Crystal & Symmetry & Case & Functional & Remark & Result \\
\hline
BN & F-43m & Ca migration by the vacancy mechanism, path: the lowest for long-range travel, on B's site, paired with a vacancy of B, charge -4 & HSE06 hybrid DFT & not checked against measurements & lowest eigenvalue of the saddle-point elastic dipole tensor relative to the orientation-averaged ground state (positive for lattice expansion) -26.1 eV; ΔP$_{2}$ (ΔP$_{1}$ ≤ ΔP$_{2}$ ≤ ΔP$_{3}$), principal values of the saddle-point elastic dipole minus the orientation-averaged ground-state dipole, positive = expansive 1.2 eV; maximum eigenvalue of the elastic dipole difference P$_{saddle}$ − ⟨P$_{gs}$⟩, with ⟨ ⟩ the average over orientations (positive = expansive) 26.0 eV \\
monoclinic gallia & - & Cl$_\text{O}$-Li$_\text{Ga}$, charge 0, spin 1/2, on the Ga site with 4 O at a mean 1.84 Å and the O site with 3 Ga at a mean 1.91 Å, about C1 symmetry, nucleus: Ga with 6 O at 1.92 to 2.08 Å, 2.0 Å from the atom with the most spin & r2SCAN on HSE06 geometries & - & C$_{Q}$(⁶⁹Ga) 9.18 MHz; atomic spin population (Voronoi partitioning) -0.006 electrons \\
monoclinic ZrO2 & P21/c & Pd on Zr's site, net spin 2 μB at charge +2 and 1 μB at charge +1, in a metastable form at charge +2 & HSE06 hybrid DFT & the same atoms are lower as another defect; from an extrapolated curve; such values missed their lab check & lattice relaxation energy in charge state +2, starting from the relaxed structure of charge state +1 0.81 eV; S$_{HR}$ in charge state +2, from the geometry of charge state +1 21 \\
iridium at the coincidence-lattice interface of copper (111) with the nitrogen-terminated (111) face of TiN & - & one solute atom per 0.66 nm², matched at 4:3 surface cells, rotated by 30°, TiN strained by -2.4% and -2.4% & RPBE & the same calculation in r2SCAN missed its lab check; an idealized interface, with no sites tried inside the TiN & ΔW$_{sep}$ per solute atom (Rice-Wang), solute on the Cu fracture surface, negative for embrittlement 0.15 eV \\
alpha-aluminium oxide & #167 & Mo$_\text{Al}$, net spin 2 μB at charge -1 and 1 μB at charge -2 & r2SCAN meta-GGA & this method missed its lab check & (1−/2−) thermodynamic transition level above the valence band edge 7.06 eV; (1−/2−) thermodynamic transition level below the conduction band edge 0.09 eV \\
a free-standing (101) film of 6 cation layers cut from anatase (I41/amd) TiO2 & - & 2×1 cell, bare, doped with 2 In for Ti and 1 O vacancy per 39 Å² cell, dopants in the second cation layer & one-shot HSE06 on r2SCAN+rVV10 orbitals and geometries & the same calculation in r2SCAN+rVV10 missed its lab check & segregation energy of In from the film's middle, negative if favorable -0.044 eV per In \\
CH$_{3}$CCH(ads) on Ti$_{5}$Si$_{3}$(0001) with Si/Ti termination & - & - & rev-vdW-DF2 & this method missed its lab check; the program warned about an electronic state & E$_{ad}$ (negative = bound) -4.32 eV; formation energy with CH$_{4}$(g) and H$_{2}$(g) as reference states 0.51 eV \\
OH- and H-passivated Ge(100)-2×1 (one of each per dimer, OH lining one side of the row and H the other) & - & surface Ge atom (bonded to 3 Ge, and to O of the adsorbate; 1.7 Å below the adsorbate-free surface's top heavy atom) beside reacted CO (turned into CHO2 (with OH from the slab, on Ge)), coverage 0.78 per nm² & HSE06 ΔSCF on r2SCAN+rVV10 geometries & a 3p hole stands in for the 3d one; other products may be lower & BE(Ge 3d5/2) relative to E$_{vac}$ of the surface prior to adsorption (single-line experimental calibration) 34.67 eV; Ge 3d5/2 CLS relative to the substrate component 0.72 eV \\
Si(111) with a full top-site F termination (one F per top Si atom) after adsorbing 10.4 F per nm² & - & reaction 1/2 F2(g) → F(surface), 1.15 nm² cell & rev-vdW-DF2//r2SCAN+rVV10 & r2SCAN+rVV10 missed its lab check on metals; a rebuilt layer, which a real surface needn't reach & mean ΔE$_{rxn}$ from zero up to this coverage -3.84 eV; average ΔE of reaction over the coverage range from 6.9 per nm² to the present coverage -4.05 eV \\
SnS-type single-layer PbSnSSe (top sublayer Sn + Se, bottom sublayer Pb + S) & - & in a form with the polar displacement turned along the zigzag axis, on the polar form's lattice & r2SCAN meta-GGA & not checked against measurements & E − E$_{polar}$ 17.54 meV per 4-atom cell \\
BHF2 adsorbed on Pt(111) & - & - & RPBE//rev-vdW-DF2 & the same calculation in rev-vdW-DF2 missed its lab check; some starts fell apart, so it may be short-lived & E$_{ad}$ (negative = bound) 0.05 eV; formation energy relative to HF(g), BH$_{3}$(g) and H$_{2}$(g) -2.67 eV \\
RhSi (rhodium monosilicide) & #62 & isolated [001] nanowire with a diameter of 0.84 nm, made, 26 atoms per repeat, as Rh13Si13 & PBEsol on rescaled r2SCAN geometries & partly reconstructed from the ideal cut & electronic density of states at the Fermi energy, N(E$_{F}$) 0.772 states/(eV atom) \\
amorphous gallium-zinc oxide (1:2 Ga:Zn) & - & O atom (bonded to 1 Ga and 2 Zn; 3.22 Å from the defect) at interstitial H (charge -1; as H on metal; nearest metals Zn at 1.6 Å, Ga at 2.9 Å, Zn at 3.0 Å, Zn at 3.2 Å and Ga at 3.4 Å) & LAK on r2SCAN geometries & such values missed their lab check; a learned potential made the glass; usually not the lowest form at this charge & ¹⁷O NMR quadrupolar coupling parameter C_Q 3.75 MHz \\
SrZrO$_{3}$ (perovskite, 8 f.u. cell, 1 Na in place of Sr, 1 F in place of O) & - & lowest arrangement found, stress-free, space group Pm, pseudocubic axes a ≤ b ≤ c & GGA-PBEsol & not checked against measurements & lattice constant a 4.082 Å; length of lattice vector b 4.085 Å; lattice constant c 4.090 Å; V/f.u. 68.21 Å^3; average inter-octahedral bond angle at the shared anions 154.8 degrees; maximum deviation of the cell angles from 90° 0.6 degrees \\
amorphous In-Ga oxide (In:Ga = 2:1) & - & O atom (bonded to 2 In and 1 Ga; to 3 In and 1 Ga without the defect; 2.85 Å from the defect) at an O vacancy holding one H (charge +1; as H on metal; the missing O was bonded to 1 In and 2 Ga; nearest metals Ga at 1.9 Å, Ga at 2.5 Å, In at 2.6 Å, In at 2.9 Å and Ga at 3.6 Å) & r2SCAN meta-GGA & not checked against measurements; a learned potential made the glass; without the cell's charged background, about 0.2 eV higher per unit of positive charge; with the core hole its sign may differ & O 1s binding energy shift in the initial-state approximation, relative to the O mean in the pristine film 0.18 eV; initial-state contribution to the O 1s binding energy shift, referenced to the same atom with no defect present 0.23 eV \\
Zr$_{2}$Si (dizirconium silicide) & #140 & Si randomly substituted for Zr, 6.2 per 100 lattice sites, or 9% of the Zr sites & r2SCAN on PBEsol geometries & - & electronic density of states at the Fermi energy, N(E$_{F}$) 0.46 states/(eV atom) \\
amorphous InGaZnO_x (In/Ga/Zn molar ratio 3/2/1) & - & O atom (bonded to 2 Ga and 1 Zn at 1.82 to 1.98 Å), defect-free, quenched sample 6 & r2SCAN with semicore states & such values missed their lab check; a learned potential made the glass & ¹⁷O NMR quadrupolar coupling parameter C_Q 5.02 MHz \\
AlH3(N(CH3)3) adsorbed on Al-terminated γ-TiAl(110) precovered with 3.7 N(CH3)2 per nm² & - & 1.37 nm² cell & RPBE//rev-vdW-DF2 & the same calculation in rev-vdW-DF2 missed its lab check on clean surfaces; the layer rearranges into a higher form than its reference, and a lower one may exist; an adsorbed state may be short-lived & E$_{ad}$ (negative = bound) 0.27 eV; ΔΔE_ads vs. clean surface (positive = weaker binding) 1.30 eV \\
Ti(CH$_{3}$)Cl$_{3}$* + H* → TiCl$_{3}$* + CH$_{4}$* at the Al-terminated (110) facet of Al$_{3}$Ti with 17.1 H per nm² already preadsorbed & - & 1.4 nm² cell & rev-vdW-DF2 & this method missed its lab check on clean surfaces' barriers; the layer rearranges into a higher form than its reference, and a lower one may exist; the search may have missed a lower arrangement of the layer; it binds differently on the clean surface & transition-state destabilisation relative to the clean surface, both energies referenced to the gas (positive = less stable) 0.88 eV \\
Mg at the Σ3 (111)[1-10] symmetric tilt grain boundary in bcc W & - & one solute atom per 0.70 nm² & RPBE & only its sign in r2SCAN was checked against measurements & Rice-Wang change in work of separation per solute atom, solute at its most stable site on either fracture surface (negative if embrittling) -1.44 eV \\
a-Ta$_{2}$O$_{5}$ (4.7 OH/nm²) & - & adsorbed product of the step O-H* + O-TaCl4* → (O)2TaCl3* + HCl (earlier: TaCl5 binds at O-H and loses Cl as HCl), coverage 0.79 per nm² & r2SCAN on r2SCAN+rVV10 geometries & one small patch, and a learned potential made the glass; the surface is metastable, as it has a lower form; the product may have lower forms & change in the vacuum energy level from the adsorbate-free to the adsorbate-covered surface 1.60 eV \\
alpha-quartz germanium oxide & #152 & P$_\text{Ge}$-V$_\text{Ge}$, charge -1, C1 symmetry, local vibrational mode: the highest of 6 found about its light atoms, mainly a stretch of O-P & PBEsol at r2SCAN's lattice & its lab check passed, but had no case like this; further local modes may be missing & harmonic vibrational wavenumber 1256 cm⁻¹ \\
perovskite SrZrO3 with 1 Al for Zr and 1 Nb for Zr in 8 formula units & - & lowest arrangement found, stress-free, space group P-1, pseudocubic axes a ≤ b ≤ c, single domain at 0 K and fixed strain & GGA-PBEsol & not checked against measurements & secant permittivity along b between ±1 MV/cm 57.0; P$_{ind}$ along b at 1 MV/cm 4.96 μC/cm²; W$_{st}$ (1 MV/cm, E ∥ b) 2.47 J/cm³ \\
bixbyite indium sesquioxide & #206 & Ti$_\text{In}$-O$_\text{i}$, charge +1, C1 symmetry, local vibrational mode: the only one, mainly a stretch of O-O & r2SCAN meta-GGA & its lab check passed, but had no case like this & ν$_{harm}$(¹⁸O) − ν$_{harm}$(¹⁶O) for isotopic substitution of the defect O -24.9 cm⁻¹; harmonic ¹⁶O → ¹⁸O isotope shift for an O atom 1.46 Å from the defect O atom -26.0 cm⁻¹ \\
gas-phase dissociation ScEt2(OH)⁻ (rearranged) → ScEt2⁻ + OH & - & - & ωB97M-V//ωB97X-D3(BJ) & not checked against measurements & energy change on dissociation at 0 K 5.17 eV \\
c-SrTiO$_{3}$:Nb (Pm-3m) with Nb_Ti on 6.25% of Ti sites, 1.0×10²¹ cm⁻³ & - & periodic array of neutral dopants, at the undoped r2SCAN lattice, no spin-orbit coupling & LAK on r2SCAN geometries & the same calculation in HSE06 missed its lab check; forms that distort the whole host were lower & computed shift in band-gap energy when the undoped host is given as many electrons, balanced by a uniform positive background charge 0.090 eV; optical effective mass of the undoped host with the same number of electrons added in a jellium background 0.772 mₑ; bare plasma energy of the jellium-doped host at the same electron density 1.37 eV \\
individual Al atom on the (100) surface of Au & - & - & r2SCAN+rVV10 & this method missed its lab check on metal adatoms & energy of adsorption from the free atom (negative for stable adsorption) -4.454 eV \\
Rh(CH2CHCHCH2)Cp adsorbed on Rh(111) precovered with 5.7 NH per nm² & - & 1.57 nm² cell & rev-vdW-DF2 & - & shortest Rh(adsorbate)–Rh(surface) bond length 2.52 Å; shortest C–Rh bond length between adsorbate and surface 2.09 Å; r$_{max}$(Rh–C), adsorbate-internal bonds 2.23 Å; d$_{max}$(C-C) within the adsorbate 1.50 Å \\
MgZn$_{3}$Se$_{4}$ & #215 & Sb$_\text{Se}$, an ordered alloy & HSE06 hybrid DFT & not checked against measurements & PL band width W(300 K) for electron capture by the 0 state 0.39 eV \\
amorphous InGaZnO_x (In/Ga/Zn molar ratio 10/1/1) & - & In atom (bonded to 5 O; 3.59 Å from the defect) at an O vacancy (charge +2; the missing O was bonded to 4 In; nearest metals In at 2.1 Å, In at 2.4 Å, In at 2.4 Å, In at 2.7 Å and In at 3.6 Å) & r2SCAN meta-GGA & not checked against measurements; a learned potential made the glass; without the cell's charged background, about 0.2 eV higher per unit of positive charge; with the core hole its sign may differ & In 1s binding energy shift in the initial-state approximation, relative to the In mean in the pristine film 0.19 eV; initial-state contribution to the In 1s binding energy shift, referenced to the same atom with no defect present 0.28 eV \\
bare Re(0001) & - & ordered monolayer of the phosphonic acid C12H27O3P (R-PO(OH)2 → RPO3H* + ½ H2, R = dodecyl), 4.36 molecules per nm², 2 per cell & optB88-vdW on rev-vdW-DF2 geometries & this kind of calculation missed its lab check; such changes were mostly too negative; noisy by about 0.05 eV & work function change upon coating -2.56 eV \\
intermediate of the gas-phase silylation Rh(MeCp)(chd) + SiH4 → Rh(SiH3)(chd) + MeCpH & - & singlet, whose only reacting bonds are the old Rh-C and the new Rh-Si, off the path; MeCpH: 1-methylcyclopentadiene, chd: 1,3-cyclohexadiene & ωB97X-D3(BJ) & - & relative entropy at 298 K and 1 bar (vs. separated reactants) -152.4 J/(mol K); Rh–H bond length (additional bond between the reactants) 1.56 Å; order of the additional rhodium-hydrogen bond between the two reacting species from Mayer analysis 0.69; sum of Hirshfeld charges on the atoms of the first reactant 0.20 e \\